formula  space group  system  method  remark  E_surf [J m-2]
hcp Ir  P63/mmc  (10-10) surface, 11.8 Å film  vdW-DF-C09  -  3.44
Ta2O5  Cmmm  (010) surface, 19.7 Å film  optB88-vdW  doubtful: it includes the strain energy of another functional's geometry  0.95